transition-state theory on rev-vdW-DF2//r²SCAN+rVV10 (no better than guessing on published processes) gives the initial uptake of tetrakis(dimethylamido)hafnium after the inhibitor butanethiol (100 Pa; a layer with a one-molecule gap in each cell wherever it stays) on bare TiN(100) versus amorphous HfO<sub>2</sub> with 6.7 OH per nm² (precursor partial pressure 10 Pa) (remark: this method missed its lab check on sticking probabilities; first steps on ideal surfaces, not a film's selectivity; one patch of a glass that a learned potential made; the limits are for a further step that takes 1 s or no time; this approach missed its lab check on selectivity; uptake on HfO2 is rough; uptake on TiN(100) may be too low) a lower limit of log10 of the uptake rate on TiN(100) over that on HfO<sub>2</sub> at 150 °C of -47.0, a lower limit of log10 of the uptake rate on TiN(100) over that on HfO<sub>2</sub> at 250 °C of -40.2, an upper limit of log10 of the uptake rate on TiN(100) over that on HfO<sub>2</sub> at 150 °C of -45.9 and an upper limit of log10 of the uptake rate on TiN(100) over that on HfO<sub>2</sub> at 250 °C of -37.5.